Relaxed structures from a DFT study of I on C's site in B4C (Cm)

They can include metastable forms and reference structures, such as a clean host or a free molecule. Learned potentials proposed many of the starting structures, and made any amorphous part.

A periodic cell (B96C23I, charge -3), relaxed in HSE06:
120
Lattice="-4.8622 0 8.8409 -8.7521 -5.594 -0.0004 8.7521 -5.594 0.0004" pbc="T T T"
B -4.378 -8.363 0.026
B 8.704 -5.614 0
B 0.925 -7.054 0.434
B 0.826 -9.765 0.504
B 5.212 -6.954 0.515
B -3.497 -4.224 0.537
B 0.893 -4.187 0.47
B 5.226 -4.23 0.518
B 0.809 -1.48 0.528
B -3.487 -6.943 0.556
B -2.022 -9.307 1.335
B -1.963 -7.519 1.327
B -6.454 -6.548 1.313
B -0.506 -6.546 1.316
B 2.414 -6.508 1.256
B -6.45 -4.725 1.291
B -0.529 -4.715 1.32
B 2.397 -4.687 1.306
B -1.984 -3.673 1.32
B -2.037 -1.894 1.335
B -0.619 -10.292 1.413
B 3.795 -7.501 1.405
B -4.969 -3.735 1.437
B 3.806 -3.682 1.437
B -0.636 -0.923 1.419
B -4.938 -7.451 1.469
B 1.046 -7.089 2.136
B 0.973 -4.213 2.202
B 0.851 -9.748 2.27
B 5.283 -6.967 2.263
B -3.323 -6.907 2.31
B -3.396 -4.217 2.283
B 5.309 -4.21 2.271
B 0.782 -1.55 2.315
B -7.14 -5.647 2.618
B 1.843 -5.634 2.709
B -2.539 -8.408 2.809
B 0.098 -5.704 2.751
B -2.586 -2.756 2.823
B -4.339 -8.376 2.918
B -8.837 -5.616 2.896
B -4.373 -2.791 2.9
C -2.919 -5.526 3.009
C 0.975 -8.386 3.062
C 5.418 -5.588 3.102
C 0.843 -2.95 3.15
B 4.069 -5.588 3.555
B -1.417 -5.171 3.602
B -0.362 -7.888 3.676
I -5.494 -5.584 3.85
B -0.571 -3.56 3.763
C -1.686 -8.474 4.136
C -0.444 -6.412 4.112
C 2.732 -5.601 4.065
C -1.77 -2.714 4.154
C -5.086 -8.481 4.422
B 1.835 -8.316 4.395
C -9.507 -5.596 4.407
B 1.788 -2.893 4.409
C -5.095 -2.704 4.424
B 6.271 -5.601 4.451
B -2.766 -5.504 4.555
B -1.61 -9.778 4.942
B -1.72 -7.062 4.906
B 2.779 -6.931 4.946
B 2.754 -4.259 4.945
B -1.599 -1.423 4.947
B -5.939 -7.216 5.024
B -1.692 -4.087 4.998
B -5.945 -3.973 5.044
B -0.013 -6.383 5.671
B -4.468 -9.353 5.787
B -4.427 -7.58 5.814
B -8.839 -6.49 5.762
B -8.844 -4.693 5.757
B -0.127 -4.543 5.835
B -4.459 -1.846 5.801
B -3.028 -10.297 5.881
B -7.417 -7.499 5.864
B 1.336 -7.43 5.894
B -3.057 -6.513 5.891
B -7.44 -3.655 5.862
B 1.314 -3.69 5.926
B -4.457 -3.611 5.862
B -3.023 -0.89 5.891
B -3.126 -4.632 5.951
B -1.508 -9.761 6.698
B -5.884 -7.001 6.71
B -1.497 -6.995 6.655
B 2.846 -6.944 6.705
B -5.913 -4.173 6.724
B 2.841 -4.235 6.705
B -1.542 -4.135 6.749
B -1.507 -1.408 6.706
B -5.016 -8.431 7.225
B -9.381 -5.587 7.217
B -0.659 -5.555 7.168
B -5.043 -2.753 7.244
B -11.186 -5.593 7.334
B -2.426 -5.57 7.323
B -6.826 -2.766 7.344
B -6.801 -8.395 7.351
C -1.333 -8.382 7.507
C -5.743 -5.594 7.468
C 2.957 -5.593 7.54
C -1.371 -2.74 7.575
B -2.692 -8.356 7.905
B -7.069 -5.59 8.015
B 1.591 -5.605 7.951
B -2.724 -2.834 7.973
C -4.024 -8.438 8.452
C -8.413 -5.588 8.504
C 0.271 -5.592 8.492
C -4.068 -2.801 8.483
C -7.525 -8.4 8.828
B -0.502 -8.4 8.837
C -11.943 -5.62 8.802
B -4.824 -5.608 8.765
C -3.086 -5.613 8.767
C -7.54 -2.771 8.82

A periodic cell (B96C23I, charge +3), relaxed in HSE06 with forces of up to 0.27 eV/Å left:
120
Lattice="-4.8622 0 8.8409 -8.7521 -5.594 -0.0004 8.7521 -5.594 0.0004" pbc="T T T"
B 4.333 -8.394 0.006
B 4.335 -2.809 0.006
B 0.818 -9.757 0.504
B 0.875 -7.052 0.514
B -3.562 -6.967 0.517
B 5.206 -6.962 0.539
B -3.562 -4.234 0.517
B 5.21 -4.24 0.538
B 0.876 -4.149 0.514
B 0.82 -1.443 0.503
B -2.084 -7.526 1.339
B -6.434 -6.506 1.272
B -6.435 -4.699 1.27
B -2.085 -3.677 1.34
B -0.619 -10.283 1.422
B -2.032 -9.307 1.352
B -4.994 -7.475 1.441
B -0.533 -6.526 1.413
B 2.356 -6.509 1.355
B -0.532 -4.671 1.411
B 2.357 -4.695 1.354
B -4.995 -3.723 1.44
B -2.032 -1.897 1.351
B -0.619 -0.916 1.423
B 3.772 -7.501 1.452
B 3.774 -3.699 1.452
B -1.825 -5.595 1.995
B 0.883 -9.746 2.243
B 0.885 -1.455 2.242
B -3.481 -6.977 2.297
B 0.936 -7.033 2.297
B 5.292 -6.974 2.29
B -3.48 -4.221 2.296
B 0.936 -4.167 2.298
B 5.294 -4.225 2.288
B -7.088 -5.602 2.6
B -2.589 -8.401 2.808
B 1.825 -5.599 2.799
B -2.591 -2.796 2.809
B -4.388 -8.409 2.937
B -8.801 -5.601 2.893
C -2.973 -5.597 2.939
B -4.388 -2.79 2.938
B 0.05 -5.6 2.994
C 1.047 -8.4 3.108
C 5.433 -5.599 3.106
C 1.047 -2.8 3.107
B -0.295 -8.421 3.614
B 4.096 -5.599 3.599
B -0.295 -2.778 3.615
I -5.515 -5.599 3.88
C -1.64 -8.389 4.092
C 2.746 -5.599 4.094
C -1.64 -2.809 4.091
C -5.087 -8.484 4.447
B 1.893 -8.333 4.443
C -9.479 -5.598 4.399
B -2.438 -5.6 4.422
B 6.304 -5.601 4.425
B 1.893 -2.867 4.441
C -5.086 -2.713 4.448
C -0.699 -5.6 4.46
B -1.583 -9.756 4.952
B -1.575 -7.037 4.965
B 2.788 -6.925 4.976
B 2.79 -4.273 4.975
B -1.576 -4.163 4.967
B -1.581 -1.443 4.95
B -5.929 -7.197 5.07
B -5.927 -4 5.074
B -4.449 -9.354 5.808
B -4.415 -7.575 5.823
B -8.825 -6.501 5.768
B -0.08 -6.496 5.807
B -8.825 -4.7 5.766
B -3.034 -4.685 5.848
B -0.081 -4.705 5.803
B -4.414 -3.627 5.827
B -4.447 -1.849 5.807
B -3.015 -10.297 5.863
B -7.416 -7.519 5.885
B 1.34 -7.459 5.886
B -3.034 -6.513 5.851
B -7.416 -3.677 5.889
B 1.34 -3.737 5.887
B -3.014 -0.901 5.864
B -1.507 -9.77 6.698
B -5.881 -7.01 6.747
B -1.519 -7.023 6.706
B 2.851 -6.95 6.723
B -5.881 -4.187 6.748
B -1.519 -4.176 6.708
B 2.851 -4.247 6.721
B -1.505 -1.429 6.697
B -5.015 -8.431 7.246
B -9.391 -5.599 7.212
B -0.653 -5.599 7.239
B -5.014 -2.766 7.248
B -11.186 -5.6 7.316
B -2.439 -5.601 7.323
B -6.817 -8.418 7.353
B -6.816 -2.78 7.355
C -1.382 -8.398 7.524
C -5.75 -5.599 7.517
C 2.956 -5.599 7.546
C -1.378 -2.801 7.522
B -7.124 -5.6 7.927
B -2.727 -8.415 7.981
B 1.612 -5.601 8.017
B -2.725 -2.782 7.979
C -4.066 -8.4 8.513
C -8.44 -5.6 8.504
C 0.278 -5.6 8.535
C -4.062 -2.799 8.512
C -7.553 -8.404 8.822
C -11.942 -5.599 8.778
B -4.843 -5.601 8.799
C -3.154 -5.599 8.815
B 3.84 -5.601 8.834
C -7.554 -2.792 8.822

A periodic cell (B96C23I, charge +3), relaxed in DD-RSH-CAM with forces of up to 0.25 eV/Å left:
120
Lattice="-4.8622 0 8.8409 -8.7521 -5.594 -0.0004 8.7521 -5.594 0.0004" pbc="T T T"
B -4.383 -8.367 0.002
B 0.017 -5.597 0.002
B -4.381 -2.83 0.006
B 0.824 -9.735 0.483
B -3.455 -6.964 0.484
B 0.878 -7.029 0.529
B 5.208 -6.968 0.54
B -3.446 -4.228 0.484
B 0.879 -4.164 0.529
B 5.209 -4.226 0.537
B 0.821 -1.454 0.482
B -2.025 -9.286 1.332
B -1.971 -7.502 1.303
B -6.451 -6.497 1.263
B -6.45 -4.704 1.261
B -1.965 -3.688 1.302
B -2.023 -1.905 1.331
B -0.629 -10.268 1.391
B -0.565 -6.501 1.429
B 2.376 -6.505 1.363
B -0.561 -4.686 1.426
B 2.379 -4.695 1.359
B -0.631 -0.916 1.393
B 3.793 -7.508 1.477
B -4.947 -7.397 1.464
B -4.94 -3.799 1.474
B 3.791 -3.684 1.475
B 0.86 -9.716 2.221
B 0.859 -1.476 2.219
B -3.345 -6.965 2.259
B 0.936 -7.011 2.278
B 5.317 -6.965 2.284
B -3.325 -4.219 2.26
B 0.939 -4.18 2.277
B 5.314 -4.221 2.281
B -7.193 -5.599 2.547
B -4.355 -5.578 2.517
B -2.547 -8.405 2.811
B 1.816 -5.595 2.804
B -2.542 -2.778 2.813
B -4.334 -8.419 2.943
B -8.851 -5.594 2.86
B 0.02 -5.594 2.926
B -4.329 -2.768 2.947
C 1.074 -8.392 3.096
C -3.048 -5.589 3.065
C 5.452 -5.592 3.1
C 1.073 -2.8 3.092
B -0.273 -8.364 3.581
B 4.106 -5.593 3.571
B -0.271 -2.825 3.583
I -5.799 -5.589 3.992
C -1.608 -8.383 4.091
C 2.768 -5.594 4.085
C -1.606 -2.801 4.095
C -5.035 -8.491 4.437
B 1.908 -8.305 4.428
C -9.474 -5.592 4.381
B -2.397 -5.596 4.447
C -0.681 -5.594 4.433
B 6.317 -5.594 4.424
B 1.907 -2.884 4.424
C -5.033 -2.696 4.439
B -1.557 -9.747 4.945
B -1.555 -1.438 4.945
B -1.546 -7.033 4.969
B 2.82 -6.909 4.965
B 2.82 -4.279 4.963
B -1.548 -4.156 4.969
B -5.88 -7.268 5.094
B -5.877 -3.917 5.103
B -4.412 -9.352 5.805
B -4.364 -7.57 5.83
B -8.795 -6.495 5.756
B -0.053 -6.487 5.794
B -8.795 -4.694 5.753
B -0.052 -4.706 5.791
B -4.363 -3.625 5.838
B -4.409 -1.84 5.804
B -2.983 -10.29 5.863
B -7.392 -7.526 5.883
B 1.369 -7.442 5.875
B -2.998 -6.505 5.871
B -2.996 -4.682 5.869
B -7.393 -3.656 5.888
B 1.367 -3.741 5.875
B -2.983 -0.893 5.865
B -1.473 -9.763 6.696
B -1.483 -7.021 6.717
B 2.882 -6.942 6.712
B -1.483 -4.168 6.717
B 2.88 -4.242 6.709
B -1.473 -1.422 6.694
B -5.846 -7.005 6.757
B -5.846 -4.181 6.76
B -4.984 -8.428 7.246
B -9.348 -5.593 7.205
B -0.62 -5.594 7.238
B -4.984 -2.758 7.249
B -6.789 -8.423 7.349
B -11.151 -5.593 7.312
B -2.407 -5.594 7.348
B -6.789 -2.763 7.351
C -1.35 -8.404 7.533
C -5.7 -5.593 7.504
C 2.968 -5.592 7.529
C -1.351 -2.783 7.53
B -2.701 -8.381 7.987
B -7.047 -5.596 7.988
B 1.625 -5.598 8.015
B -2.701 -2.805 7.987
C -4.04 -8.384 8.505
C -8.39 -5.595 8.484
C 0.294 -5.598 8.547
C -4.039 -2.805 8.508
C -7.522 -8.415 8.813
C -11.93 -5.594 8.764
C -3.122 -5.596 8.829
B 3.849 -5.595 8.814
C -7.522 -2.772 8.814

A periodic cell (B96C23I, charge +2, net moment 1 μB), relaxed in DD-RSH-CAM:
120
Lattice="-4.8622 0 8.8409 -8.7521 -5.594 -0.0004 8.7521 -5.594 0.0004" pbc="T T T"
B 0.818 -9.744 0.489
B -3.518 -6.954 0.52
B 0.876 -7.031 0.51
B 5.206 -6.957 0.524
B -3.519 -4.24 0.523
B 5.207 -4.236 0.524
B 0.881 -4.149 0.495
B 0.82 -1.442 0.484
B -2.039 -9.305 1.323
B -2.01 -7.513 1.321
B -6.433 -6.499 1.259
B 2.387 -6.5 1.326
B -6.434 -4.69 1.259
B 2.391 -4.688 1.316
B -2.01 -3.681 1.323
B -2.038 -1.891 1.323
B -0.629 -10.276 1.396
B -4.971 -7.459 1.434
B 3.786 -7.501 1.433
B -0.566 -6.513 1.408
B -0.557 -4.653 1.393
B -4.971 -3.728 1.434
B 3.788 -3.688 1.435
B -0.628 -0.913 1.399
B 0.867 -9.73 2.224
B 0.97 -4.147 2.23
B 0.874 -1.455 2.222
B -3.42 -6.962 2.27
B 0.958 -7.015 2.25
B 5.297 -6.97 2.271
B -3.417 -4.236 2.276
B 5.296 -4.225 2.269
B -7.132 -5.593 2.574
B -2.575 -8.41 2.773
B 1.872 -5.587 2.755
B -2.572 -2.791 2.779
B -4.366 -8.392 2.922
B -8.824 -5.594 2.869
B 0.13 -5.557 2.85
B -4.363 -2.8 2.92
C -3.041 -5.6 2.99
C 1.043 -8.382 3.09
C 5.439 -5.597 3.088
C 1.057 -2.797 3.087
B -0.305 -8.391 3.581
B -1.648 -5.68 3.584
B 4.101 -5.594 3.57
B -0.296 -2.796 3.564
I -5.573 -5.589 3.853
C -1.653 -8.387 4.083
C 2.759 -5.588 4.079
C -1.636 -2.815 4.082
C -5.079 -8.473 4.438
B 1.892 -8.328 4.422
C -9.488 -5.597 4.381
B 6.297 -5.6 4.411
C -0.406 -5.456 4.407
B 1.895 -2.859 4.425
C -5.079 -2.711 4.43
B -2.956 -5.688 4.552
B -1.583 -9.758 4.941
B -1.71 -7.035 4.937
B -1.611 -4.188 4.921
B -1.584 -1.445 4.94
B 2.788 -6.918 4.952
B 2.795 -4.266 4.959
B -5.932 -7.191 5.068
B -5.925 -3.992 5.064
B -4.451 -9.348 5.804
B -8.825 -6.498 5.755
B -0.081 -6.491 5.772
B -8.822 -4.698 5.753
B -0.04 -4.68 5.792
B -4.43 -3.61 5.833
B -4.453 -1.84 5.792
B -3.015 -10.291 5.855
B -4.454 -7.582 5.857
B -7.419 -7.514 5.879
B 1.336 -7.458 5.866
B -3.065 -4.665 5.921
B -7.417 -3.672 5.875
B 1.358 -3.719 5.889
B -3.017 -0.897 5.855
B -3.116 -6.534 5.98
B -1.501 -9.766 6.687
B -1.509 -7.02 6.672
B 2.844 -6.941 6.706
B -5.886 -4.186 6.744
B -1.515 -4.172 6.684
B 2.851 -4.244 6.715
B -1.501 -1.426 6.686
B -5.897 -7.001 6.753
B -9.378 -5.595 7.207
B -0.642 -5.592 7.213
B -5.023 -2.753 7.24
B -5.029 -8.432 7.256
B -11.18 -5.595 7.309
B -6.821 -2.772 7.349
B -6.819 -8.416 7.357
B -2.436 -5.597 7.35
C -1.373 -8.387 7.503
C -5.745 -5.592 7.513
C 2.954 -5.595 7.534
C -1.369 -2.802 7.506
B -2.719 -8.405 7.983
B -7.092 -5.591 8.006
B 1.614 -5.598 8.018
B -2.717 -2.774 7.974
C -4.059 -8.392 8.5
C -8.436 -5.596 8.496
C 0.271 -5.595 8.511
C -4.057 -2.787 8.486
C -7.543 -8.406 8.818
B -0.51 -8.4 8.836
C -11.941 -5.592 8.765
B -4.865 -5.59 8.829
C -3.128 -5.593 8.817
B 3.845 -5.596 8.815
C -7.543 -2.784 8.817
B -0.508 -2.794 8.836

A periodic cell (B96C23I, charge +1), relaxed in DD-RSH-CAM with forces of up to 0.33 eV/Å left:
120
Lattice="-4.8622 0 8.8409 -8.7521 -5.594 -0.0004 8.7521 -5.594 0.0004" pbc="T T T"
B 0.819 -9.74 0.492
B -3.513 -6.955 0.525
B 0.877 -7.02 0.513
B 5.208 -6.961 0.518
B -3.514 -4.245 0.528
B 5.212 -4.237 0.517
B 0.895 -4.142 0.482
B 0.824 -1.44 0.483
B -2.035 -9.301 1.321
B -1.999 -7.502 1.328
B -6.434 -6.495 1.263
B 2.399 -6.497 1.322
B -6.436 -4.688 1.265
B 2.418 -4.686 1.287
B -1.997 -3.689 1.326
B -2.035 -1.897 1.321
B -0.628 -10.276 1.395
B -4.967 -7.456 1.435
B 3.791 -7.508 1.429
B -0.551 -6.484 1.414
B -0.533 -4.652 1.393
B -4.964 -3.735 1.436
B 3.8 -3.685 1.425
B -0.626 -0.914 1.397
B 0.86 -9.723 2.229
B 1.019 -4.128 2.202
B 0.874 -1.45 2.226
B -3.409 -6.957 2.275
B 0.96 -6.987 2.255
B 5.302 -6.976 2.266
B -3.401 -4.258 2.287
B 5.301 -4.225 2.263
B -7.131 -5.587 2.586
B 1.902 -5.567 2.73
B -2.573 -8.413 2.771
B 0.187 -5.492 2.847
B -2.566 -2.798 2.778
B -4.363 -8.391 2.921
B -8.825 -5.594 2.868
B -4.357 -2.807 2.915
C -3.008 -5.616 3.007
C 1.021 -8.368 3.091
C 5.443 -5.601 3.082
C 1.062 -2.791 3.081
B -0.326 -8.348 3.604
B 4.106 -5.591 3.566
B -0.291 -2.858 3.571
B -1.669 -5.736 3.767
I -5.556 -5.598 3.851
C -1.677 -8.398 4.096
C 2.769 -5.581 4.077
C -1.636 -2.819 4.085
C -0.345 -5.322 4.334
C -5.081 -8.473 4.447
B 1.886 -8.329 4.414
C -9.492 -5.602 4.381
B 6.294 -5.606 4.412
B 1.896 -2.857 4.427
C -5.082 -2.711 4.423
B -2.981 -5.768 4.593
B -1.589 -9.766 4.94
B 2.781 -6.916 4.943
B -1.613 -4.212 4.91
B -1.587 -1.452 4.936
B -1.822 -7.054 4.967
B 2.794 -4.263 4.963
B -5.923 -3.999 5.049
B -5.931 -7.185 5.07
B -0.111 -6.472 5.718
B -8.826 -4.702 5.75
B -4.458 -9.346 5.815
B 1.315 -7.455 5.848
B -8.83 -6.502 5.753
B -0.02 -4.683 5.765
B -4.429 -3.609 5.828
B -4.461 -1.84 5.788
B -3.02 -10.295 5.859
B -4.48 -7.584 5.903
B -7.422 -7.512 5.878
B -3.071 -4.677 5.922
B -7.419 -3.676 5.864
B 1.358 -3.717 5.9
B -3.021 -0.9 5.855
B -3.178 -6.551 6.035
B -1.504 -9.768 6.688
B -1.515 -7.02 6.656
B 2.832 -6.941 6.698
B -5.888 -4.187 6.734
B -1.513 -4.182 6.671
B 2.843 -4.245 6.721
B -1.504 -1.431 6.685
B -5.913 -7.003 6.762
B -9.38 -5.598 7.206
B -0.654 -5.59 7.196
B -5.03 -2.751 7.233
B -5.049 -8.439 7.276
B -11.181 -5.597 7.309
B -2.438 -5.606 7.35
B -6.829 -2.774 7.339
B -6.828 -8.417 7.361
C -1.373 -8.388 7.501
C -5.744 -5.587 7.515
C 2.951 -5.6 7.535
C -1.361 -2.807 7.504
B -2.728 -8.38 7.965
B -7.087 -5.591 8.017
B 1.605 -5.6 8.003
B -2.713 -2.786 7.954
C -4.061 -8.389 8.505
C -8.435 -5.599 8.493
C 0.266 -5.597 8.501
C -4.052 -2.778 8.471
C -7.541 -8.405 8.821
B -0.51 -8.406 8.835
C -11.941 -5.589 8.766
B -4.851 -5.586 8.826
C -3.11 -5.59 8.811
B 3.844 -5.596 8.817
C -7.542 -2.789 8.813
B -0.502 -2.793 8.835

A periodic cell (B96C23I, net moment 1 μB), relaxed in DD-RSH-CAM with forces of up to 0.34 eV/Å left:
120
Lattice="-4.8622 0 8.8409 -8.7521 -5.594 -0.0004 8.7521 -5.594 0.0004" pbc="T T T"
B 0.822 -9.736 0.487
B -3.514 -6.953 0.531
B 0.879 -7.019 0.51
B 5.206 -6.961 0.519
B -3.51 -4.241 0.526
B 5.212 -4.237 0.513
B 0.894 -4.142 0.484
B 0.823 -1.438 0.484
B -2.034 -9.298 1.319
B -1.999 -7.496 1.335
B -6.438 -6.496 1.266
B 2.402 -6.498 1.323
B -6.438 -4.685 1.265
B 2.421 -4.687 1.285
B -1.992 -3.686 1.324
B -2.035 -1.896 1.322
B -0.629 -10.274 1.391
B -4.967 -7.459 1.437
B 3.79 -7.512 1.429
B -0.547 -6.481 1.417
B -0.531 -4.657 1.392
B -4.961 -3.737 1.434
B 3.802 -3.687 1.421
B -0.627 -0.913 1.394
B 0.854 -9.72 2.23
B 1.02 -4.133 2.205
B 0.868 -1.453 2.23
B 0.964 -6.987 2.254
B 5.301 -6.98 2.266
B -3.411 -6.949 2.285
B -3.393 -4.258 2.283
B 5.303 -4.226 2.26
B -7.14 -5.587 2.585
B 1.91 -5.568 2.724
B -2.574 -8.416 2.772
B -2.562 -2.8 2.776
B -4.361 -8.392 2.919
B -8.833 -5.599 2.864
B 0.194 -5.501 2.869
B -4.356 -2.809 2.914
C -2.994 -5.605 3.01
C 1.009 -8.365 3.096
C 5.441 -5.604 3.081
C 1.059 -2.791 3.083
B -0.339 -8.324 3.618
B 4.106 -5.588 3.565
B -0.281 -2.954 3.606
B -1.645 -5.76 3.782
I -5.533 -5.584 3.838
C -1.691 -8.427 4.1
C 2.77 -5.579 4.078
C -1.643 -2.844 4.084
C -5.078 -8.476 4.446
B 1.882 -8.322 4.416
C -9.495 -5.61 4.38
C -0.279 -5.332 4.353
B 1.897 -2.856 4.426
C -5.084 -2.706 4.425
B -2.459 -0.027 4.412
B -2.966 -5.671 4.6
B -1.597 -9.781 4.939
B -1.829 -7.045 4.927
B 2.783 -6.915 4.944
B -1.65 -4.258 4.893
B -1.582 -1.474 4.933
B 2.789 -4.26 4.964
B -5.924 -7.191 5.073
B -5.926 -3.985 5.06
B -0.085 -6.448 5.678
B -8.832 -4.702 5.748
B -4.46 -9.351 5.814
B -8.828 -6.501 5.75
B -0.037 -4.645 5.774
B -4.463 -1.845 5.794
B -3.023 -10.308 5.859
B -4.466 -7.588 5.899
B -7.417 -7.507 5.88
B 1.318 -7.442 5.85
B -7.426 -3.669 5.867
B 1.351 -3.704 5.908
B -4.441 -3.613 5.861
B -3.018 -0.914 5.856
B -3.154 -6.567 6.02
B -3.115 -4.679 5.954
B -1.508 -7.016 6.636
B -1.508 -9.77 6.687
B 2.832 -6.938 6.7
B -5.9 -4.18 6.746
B -1.51 -4.186 6.667
B 2.841 -4.241 6.72
B -1.5 -1.437 6.685
B -5.906 -7 6.764
B -9.382 -5.599 7.204
B -0.657 -5.602 7.188
B -5.042 -2.744 7.243
B -5.049 -8.437 7.275
B -11.18 -5.602 7.311
B -2.44 -5.601 7.343
B -6.834 -2.765 7.342
B -6.824 -8.413 7.363
C -1.365 -8.386 7.494
C -5.748 -5.586 7.521
C 2.944 -5.595 7.535
C -1.363 -2.808 7.508
B -2.733 -8.332 7.914
B -2.717 -2.798 7.947
B -7.089 -5.595 8.025
B 1.589 -5.606 7.979
C -4.055 -8.387 8.499
C -8.439 -5.598 8.495
C 0.26 -5.6 8.502
C -4.054 -2.776 8.474
C -7.541 -8.4 8.823
B -0.513 -8.406 8.831
C -11.941 -5.587 8.769
B -4.844 -5.585 8.825
C -3.102 -5.585 8.808
B 3.84 -5.592 8.816
C -7.546 -2.784 8.815
B -0.503 -2.791 8.835

A periodic cell (B96C23I, charge -1), relaxed in DD-RSH-CAM with forces of up to 0.36 eV/Å left:
120
Lattice="-4.8622 0 8.8409 -8.7521 -5.594 -0.0004 8.7521 -5.594 0.0004" pbc="T T T"
B -4.413 -8.357 0.022
B 0.858 -1.492 0.443
B 0.826 -9.76 0.475
B 0.882 -7.046 0.484
B 5.204 -6.958 0.519
B -3.515 -4.235 0.53
B 0.87 -4.151 0.478
B 5.204 -4.223 0.524
B -3.516 -6.937 0.568
B -2.037 -9.291 1.327
B -6.438 -6.522 1.267
B 2.394 -6.508 1.295
B -6.44 -4.714 1.263
B 2.384 -4.696 1.309
B -2.007 -3.7 1.332
B -2.037 -1.903 1.314
B -0.628 -10.285 1.384
B -2.005 -7.492 1.364
B 3.787 -7.505 1.424
B -0.55 -6.523 1.403
B -0.558 -4.702 1.401
B -4.974 -3.736 1.442
B 3.785 -3.686 1.437
B -0.622 -0.934 1.37
B -4.967 -7.455 1.46
B 0.871 -9.753 2.218
B 0.99 -7.051 2.208
B 0.944 -4.201 2.236
B 0.86 -1.487 2.204
B 5.296 -6.97 2.263
B -3.404 -4.231 2.287
B 5.301 -4.218 2.268
B -3.428 -6.917 2.352
B -7.155 -5.624 2.583
B 1.865 -5.618 2.724
B -2.569 -8.401 2.795
B -8.839 -5.618 2.848
B -2.572 -2.78 2.777
B -4.36 -8.398 2.926
B 0.137 -5.678 2.854
B -4.365 -2.794 2.916
C 1.066 -8.403 3.067
C 5.435 -5.598 3.091
C -3.075 -5.524 3.094
C 1.026 -2.83 3.085
B -0.267 -8.385 3.6
B 4.091 -5.604 3.557
B -0.309 -2.879 3.624
I -5.573 -5.586 3.832
B -1.88 -5.587 4.007
C -1.611 -8.468 4.06
C 2.749 -5.61 4.059
C -1.662 -2.803 4.087
C -0.432 -5.816 4.322
C -5.083 -8.502 4.421
B 1.884 -8.332 4.418
C -9.491 -5.619 4.375
B 1.889 -2.876 4.41
C -5.083 -2.708 4.44
B -2.459 -0.025 4.421
B -3.209 -5.218 4.815
B -1.581 -9.784 4.933
B -1.46 -7.105 4.904
B 2.778 -4.289 4.943
B -1.573 -1.449 4.943
B -5.919 -7.212 5.037
B 2.775 -6.923 4.953
B -1.765 -4.12 5.019
B -5.939 -3.999 5.053
B -3.034 -6.599 5.731
B -8.817 -6.505 5.747
B -8.825 -4.708 5.743
B -0.089 -4.725 5.701
B -4.464 -9.389 5.79
B -4.394 -7.635 5.775
B -0.039 -6.541 5.769
B -4.492 -1.812 5.813
B -3.013 -10.313 5.856
B -7.408 -7.527 5.858
B 1.342 -7.472 5.878
B -7.427 -3.677 5.859
B 1.322 -3.749 5.853
B -4.479 -3.547 5.875
B -3.014 -0.914 5.875
B -3.029 -4.231 6.239
B -1.53 -6.991 6.65
B -1.501 -9.768 6.683
B -5.866 -7.01 6.713
B 2.815 -6.937 6.713
B 2.831 -4.251 6.698
B -5.894 -4.181 6.737
B -1.391 -4.097 6.695
B -1.479 -1.45 6.702
B -5.019 -8.445 7.219
B -9.37 -5.601 7.206
B -0.625 -5.603 7.18
B -6.82 -8.41 7.345
B -11.168 -5.609 7.31
B -2.44 -5.564 7.316
B -6.844 -2.774 7.348
B -5.092 -2.732 7.293
C -1.368 -8.383 7.497
C -5.737 -5.604 7.492
C 2.947 -5.589 7.532
B -2.801 -3.053 7.512
C -1.312 -2.778 7.545
B -2.722 -8.362 7.928
B -7.076 -5.603 8.011
B 1.605 -5.586 8.004
C -4.016 -2.812 8.431
C -4.052 -8.412 8.469
C -8.421 -5.594 8.502
C 0.275 -5.594 8.513
C -7.54 -8.384 8.838
B -0.519 -8.402 8.836
C -11.93 -5.615 8.762
B -4.852 -5.602 8.818
C -3.111 -5.609 8.798
B 3.854 -5.614 8.808
C -7.557 -2.786 8.816
